Compound, Space group, Case, Method, Average volume per atom [Å^3/atom]
half-Heusler TiCoSb, F-43m, +2.4% uniaxial strain along [110], r2SCAN meta-GGA, 17
monoclinic Ti₂W₃, "C2/m, monoclinic", -, PET-OMat-S (machine-learned potential), 16
orthorhombic WMo, "Cmmm, orthorhombic", -, rVV10, 16
tetragonal HfTiO₄, "P4̄m2, tetragonal", -, DFT (PBEsol), 10